DFT results

[r2SCAN] LaAgAl4Ge2 (R-3m): unscreened plasma energy of free electrons = 3.57 eV, least unscreened plasma energy over polarisations = 1.85 eV, lowest plasmon = 14.23 eV, sunlight absorbed by an opaque piece = 49 %, daylight through a 10 nm film = 18 %, width of hyperbolic range = 0.08 eV